DFT results

α-quartz SiO2(0001) with 9.7 geminal silanols per nm², after 6.3 exchanges per nm² of OH for F, one impact of a neutral 50 eV Ar atom, incident along the normal, on a line that passes 0.42 Å from F at the top and 1.70 Å from H 0.1 Å below the top, slab at 0 K / r2SCAN molecular dynamics (remark: the total energy wasn't well conserved; one trajectory, not a mean) / max. recoil KE of any Si slab atom: 8.96 eV / max. recoil KE of any O slab atom: 11.36 eV / max. recoil KE of any H slab atom: 0.74 eV / max. recoil KE of any F slab atom: 20.28 eV